Compound; Space group; Method; Remark; Enthalpy of mixing ΔH_mix from the I-43m end members Tl3VSe4 and Tl3VS4 [meV per atom]
S3SeTl3V; No. 160; r2SCAN0; doubtful: it includes the strain energy of another functional's geometry; -1.613